4H-silicon carbide, interstitial cobalt atom, 4H polytype, charge +1, spin 1, about C3v symmetry, nucleus: C with 4 Si at 1.87 to 1.98 Å and 1 Co at 2.12 Å, 2.12 Å from the atom with the most spin, mean of 3 alike / DD-PBE0 on HSE06 geometries / ¹³C Fermi contact term a: 11.6 MHz / ¹³C anisotropic hyperfine parameter b (A∥ = a + 2b): 2.42 MHz / ∫(ρ↑ − ρ↓) dV over the atom's Voronoi cell: 0.015 electrons